4H-carborundum [P6_3mc], missing silicon atom (V(Si)), 4H phase, S = 3/2 center at the Si h site, net charge -1 e, local symmetry close to C_3v
functional: r2SCAN on HSE06 geometries
net unpaired spin on all carbon atoms combined: 2.88 electrons
net unpaired spin on all silicon atoms combined: 0.12 electrons